Computed values

Formula, Space group, Functional, Result
HfGeS3, Pnma, r²SCAN + spin-orbit coupling, magnitude of the valence-band spin splitting 0.00 meV; spin-splitting parameter α of the valence band 0.00 eV Å; CB spin splitting 0.00 meV; conduction-band spin-splitting constant α 0.00 eV Å
pyroxene MnSrGe₂O₆, -, HSE, calculated smallest valence-to-conduction band separation at the same k-point 2.96 eV
gadolinium fluorosulfide, P4/nmm, r²SCAN shifted to the HSE06 gap, calculated absorption onset energy minus bandgap 0.50 eV; direct absorption onset at α = 10 μm⁻¹ 3.48 eV; direct optical absorption coefficient α at λ = 589 nm 0.00 per μm; η_max of an ideal 0.5 μm thick solar cell (direct transitions only) 8.4 %
Sr3RhBi3, C2/m, r²SCAN+rVV10, volume per atom 32 Å³/atom
RhNi₆Zr₂, C2/m, r²SCAN, Drude plasma frequency 3.33 eV; root-mean-square Fermi velocity 2.51 ×10⁵ m/s; ρλ 12.3 ×10⁻¹⁶ Ω m²; plasma frequency along the direction where it is lowest 3.09 eV; highest plasma frequency ωp in any direction 3.64 eV; ρλ product along the best axis 10.1 ×10⁻¹⁶ Ω m²
AgPdCa₂, P4/mmm, r²SCAN, shortest Ca–Pd distance 3.05 angstrom; shortest Ca–Ag distance 3.18 angstrom
SnCuPdRh, F4̄3m, r²SCAN, shortest Pd–Cu distance 2.69 angstrom; shortest Rh–Sn distance 2.69 angstrom
VScB₃, Cmcm, r²SCAN, elastic constant C44 212 GPa; elastic constant C55 236 GPa; elastic constant C66 187 GPa